When a 5-atom Ag cluster on bare TiN(111), ending in Ti (unreacted with the surface) is calculated with RPBE (remark: the same calculation in r2SCAN+rVV10 missed its lab check; the program warned about an electronic state; the slab's magnetism may be an artefact), the energy of the heaped or upright form less the flat-lying form is 0.85 eV.